DFT results

Q: What does DD-r²SCAN give for a Mg–Ti defect pair (Mg_Si–Ti_Si) in 4H-silicon carbide (in its lowest form at each charge) (remark: not checked against measurements)?
A: The lowest principal value of the elastic dipole (positive if it expands the crystal) (charge -2, Fermi level at the valence band top) is 14.9 eV, the middle principal value of the elastic dipole (positive if it expands the crystal) (charge -2, Fermi level at the valence band top) is 20.3 eV and the highest principal value of the elastic dipole (positive if it expands the crystal) (charge -2, Fermi level at the valence band top) is 23.5 eV.